DFT results

## CaSrNI (space group No. 186), substitutional Te impurity at the I site (TeI), 1/8 substitution
HSE06 hybrid DFT results
calculated electronic gap between occupied and empty levels: 0.000 eV

## AgCa2 (space group No. 139)
DFT (PBEsol) results
mean atomic volume: 29.5 A^3/atom

## TiLa2N2Te2 (space group No. 139)
r2SCAN meta-GGA results
mean atomic volume: 22.0 A^3/atom

## SnTa3 (space group No. 123)
TASK results
DOS within ~0.4 eV of EF: 0.606 states/eV per atom

## ZnCdMg6O8 (space group No. 65), substitutional Ca impurity at the Mg site (CaMg) (site 2 of 2), 1/12 substitution
HSE06 hybrid DFT results
substitution energy E_sub: 0.43 eV

## Ir4Mo11La (space group No. 1), middle impurity pair
r2SCAN meta-GGA results
remark: doubtful: the cells may differ in a second way, such as a distortion that only some of them made, so their differences needn't come from the stated change
DOS within ~0.4 eV of EF: 0.950 states/eV per atom
defect pairing energy (negative when pairing is favourable): -1.442 eV

## WCrCN (space group No. 156), (11-20) surface, 8.4 Å slab
SCAN+rVV10 results
DOS within ~0.2 eV of EF: 0.351 states/eV per atom

## ScHfCu (space group I4mm), (110) surface, 8.9 Å film
r2SCAN+SOC results
remark: doubtful: it includes the strain energy of another functional's geometry
E_surf: 1.46 J/m2

## Ir7Ga (space group Fm-3m), Al substituting for Ga, 1 in 4
DFT (PBEsol) results
DOS within ~0.4 eV of EF: 0.839 states/eV per atom

## Sc4CaSe5 (space group No. 12), substitutional Y impurity at the Sc site (YSc) (site 1 of 2), 1/12 substitution
BEEF-vdW results
remark: doubtful: it includes the strain energy of another functional's geometry
substitution energy E_sub: -0.34 eV

## Sn6Ru4Ca (space group No. 121), (001) surface, 9.8 Å slab
rMS-RPBEl results
DOS within ~0.2 eV of EF: 0.735 states/eV per atom

## Pb2Na2S3 (space group No. 12)
DFT-LDA results
remark: doubtful: it includes the strain energy of another functional's geometry
formation enthalpy: -0.85 eV atom⁻¹